Calculated properties

- an O vacancy near the interface of amorphous HfO2 on monolayer WSe2, 3.5 Å into the amorphous HfO2 from interface 2, at a site bonded to 4 Hf: HSE06+D3(BJ) (remark: one site in one model; one charge is only metastable; not converged with the cell's size; a lower structure may be missing; this method missed its lab check) transition level above valence band of monolayer WSe2 (+2/+1) 2.39 eV, transition level below conduction band of monolayer WSe2 (+2/+1) -0.64 eV, transition level above valence band of amorphous HfO2 (+2/+1) 4.69 eV, transition level below conduction band of amorphous HfO2 (+2/+1) 0.86 eV